| formula | space group | system | functional | remark | result |
|---|---|---|---|---|---|
| CrBaSb₂ | I4/mmm | uniaxial strain ∥ [100]: -1.2% | MACE-MPA-0 (machine-learned potential) | - | strain energy 0.695 meV per atom; uniaxial stress (tension positive) -0.594 GPa |
| SnGe₄Si₇ | Cm | uniaxial strain ∥ [010]: +1.5% | DFT-PBE | - | average volume per atom 23 A^3/atom |
| MgZnO2 | R-3m | - | DFT-PBEsol | doubtful: it includes the strain energy of another functional's geometry | energy relative to the P4̄m2 phase -13.86 meV per atom |
| GaIn₂As₃ | P3m1 | - | DFT-PBEsol | - | formation energy -0.2 eV per atom |
| PdMnOSe | Pm | lattice parameters set to CrPdOSe values | DFT-PBEsol | - | magnetic moment 0.0 Bohr magnetons per atom |
| ordered Cd₀.₂Zn₀.₈Se | I4̄m2 | - | PET-OMat-S (machine-learned potential) | - | average volume per atom 25 A^3/atom |
| ordered WSe₁.₅Te₀.₅ | - | atomically thin sheet, uniaxial strain of +3% in the sheet plane, transverse to the shortest primitive vector | HSE06@PBE | doubtful | electron affinity χ 3.4 eV |
| MoCrC₂ | R3̄m | - | DFT-PBEsol | - | formation energy 0.1 eV per atom |
| Ta₂ScLaO₈ | P2 | lattice parameters set to YScTa₂O₈ values | DFT-r2SCAN | doubtful | hole effective mass m_h* harmonically averaged over directions 1.847 mₑ |
| ordered Hf₀.₅Zr₀.₅O₂ | I4₁/a | - | DFT-PBEsol | - | average volume per atom 11 A^3/atom |
| LiAsBr4 | C2/m | - | PBE+D3 | - | hole effective mass m_h* harmonically averaged over directions 0.947 mₑ |
| ordered AlP₀.₇₅As₀.₂₅ | P4̄m2 | under biaxial strain of +0.75% in the (001) plane | DFT-PBE | - | lowest zone-centre optic mode frequency (negative when imaginary) 97.33 1/cm; ⟨ε_∞⟩ 8.510; long-wavelength index of refraction (isotropic average) 2.917 |